Co2NiPd6 [C2/m] was studied in r²SCAN, where its quadrupole coupling size (Ni) equals 11.3 MHz and its highest NQR line (Ni) equals 6.35 MHz. Within r²SCAN+rVV10, NaLiAg2Cl6 [C2/c] is found to have a quadrupole coupling size (Li) of 0.074 MHz, a highest NQR line (Li) of 0.038 MHz, a field gradient Vzz (Ag) of 10.3 ×10²¹ V/m² and a field gradient's asymmetry (Ag) of 0.02. C18H14ClNO3 [P2_1] was studied in r²SCAN+rVV10, where its quadrupole coupling size (Cl) equals 70.0 MHz and its highest NQR line (Cl) equals 35.1 MHz. KNaAs3 [Fmmm] was studied in r²SCAN+rVV10, where its quadrupole coupling size (Na) equals 1.36 MHz and its highest NQR line (Na) equals 0.678 MHz.